{"compound": "Fe₄NiPt₂(105) surface", "space_group": "I4/mmm", "method": "DFT-r2SCAN", "work function [eV]": 4.7}
{"compound": "BaGa₂MoS₆", "space_group": "Pc", "method": "DFT-r2SCAN", "volume [Å³ per atom]": 25}
{"compound": "Na₂FeRh₃O₇", "space_group": "P6₃/mmc", "method": "r²SCAN+U", "gain of the lowest order found, collinear or not, over the try's own [meV per magnetic atom]": 19.6, "gain of a non-collinear order with the crystal held [meV per magnetic atom]": 24.3, "angle between the nearest spins that lie on no one line [°]": 120, "gain of a non-collinear order over the lowest collinear one [meV per magnetic atom]": 19.6, "gain of a non-coplanar order over the lowest flat or collinear one [meV per magnetic atom]": 0.0, "magnetisation with spins free to turn [T]": 0.00}
{"compound": "BaCrMoTe₄", "space_group": "P1̄", "method": "DFT-r2SCAN", "density [g/cm³]": 5.94, "energy above competing phases [meV/atom]": 110, "cohesive energy [eV/atom]": 3.66}
{"compound": "FeRhIn6", "space_group": "Pmn21", "system": "double counting: fixed, bands: r2scan, kelvin: 600", "method": "r²SCAN+DMFT at 600 K with a fixed double counting, paramagnetic", "paramagnet's gap by DMFT [eV]": 0.0, "paramagnet's largest lasting local moment along one axis by DMFT [μB]": 0.78, "largest instantaneous local moment along one axis by DMFT [μB]": 1.88}
{"compound": "Na₂Sn₃S₄(022̄1) surface", "space_group": "R3̄m", "method": "r²SCAN+rVV10", "remark": "perhaps lowered by a distortion", "surface energy [J/m²]": 0.2}
{"compound": "In₂MoO₆", "space_group": "P2₁2₁2₁", "method": "DFT-r2SCAN", "net moment [μB per atom]": 0.0}
{"compound": "Zr₂Mn₅Sn₃", "space_group": "P3m1", "method": "DFT-r2SCAN", "volume [Å³ per atom]": 18}
{"compound": "AgAu₆Zn₂Al", "space_group": "P2₁", "method": "r²SCAN+rVV10", "computed band gap [eV]": 0.0}
{"compound": "CuFe2O2F4", "space_group": "P42/mnm", "system": "(111) surface", "method": "r²SCAN+rVV10", "surface energy [J/m²]": 1.0}
{"compound": "FeCuSn", "space_group": "F4̄3m", "method": "DFT-r2SCAN", "volume [Å³ per atom]": 17}
{"compound": "RuNF₂", "space_group": "P2₁/c", "method": "r²SCAN+rVV10", "volume [Å³ per atom]": 11}